First-principles data

| Compound | Case | Functional | Remark | Surface energy (mean of both faces, relative to the equally strained crystal) [J/m2] | Energy relative to the bulk monoclinic (P21/c) phase without strain [meV per cation] | Energy above the lowest structure found for this film [meV per cation] | Magnitude of the difference between its faces' vacuum levels [eV] |
|---|---|---|---|---|---|---|---|
| substrate-free Hf₀.₅Zr₀.₅O₂ film 6 cation layers thick, cut parallel to the (001) plane of the antipolar Pbca crystal | indexed on a 10.0 × 5.2 × 5.1 Å cell, Hf and Zr in alternate planes, at -3% biaxial strain, bare | r²SCAN+rVV10 | not checked against measurements; it may have no barrier to the lower form; only metastable | 2.12 | 664.9 | 33 | 0.00 |